Formula & Symmetry & Method & E$_{f}$ [eV/atom] \\
\hline
Ag$_{2}$YCa & #123 & r²SCAN & -0.29 \\
Bi$_{2}$Cu$_{2}$Ba & #129 & r2SCAN+rVV10 & -0.40 \\
Ni$_{9}$Hf$_{2}$Sc & #166 & r²SCAN & -0.41 \\
Ba3Ag3Au2 & Cmcm & r²SCAN & -0.51 \\
ZrPbBr$_{6}$ & #12 & r2SCAN+rVV10 & -1.35 \\
CH$_{6}$LiN$_{5}$O$_{5}$ & #14 & r2SCAN+rVV10 & -0.63 \\
IrNiMnV & #47 & r²SCAN & -0.39 \\
Al$_{6}$ZnTi & #123 & r²SCAN & -0.16 \\
TaCo2Zn & Fm-3m & r²SCAN & -0.22 \\
SnPdF$_{6}$ & #163 & r²SCAN & -2.22 \\
Ga$_{4}$Pt$_{3}$MgY$_{2}$ & #115 & r²SCAN & -0.93 \\
CoCrP$_{2}$ & #11 & r²SCAN & -0.49 \\